First-principles data

Ni2Al3 (P-3m1), Ru on Al's site, the 1a Al site / PBEsol (remark: it's magnetic in only some functionals) / μ_Ru of the defect atom (local, > 0 if aligned with the cell moment) 0.00 μB
Ru2Al3 (I4/mmm), Ru on Al's site, the 2a Al site / PBEsol / μ_Ru of the defect atom (local, > 0 if aligned with the cell moment) 1.11 μB
Au (Fm-3m), Ru_Au center / PBEsol (remark: it's magnetic in only some functionals) / μ_Ru of the defect atom (local, > 0 if aligned with the cell moment) 0.00 μB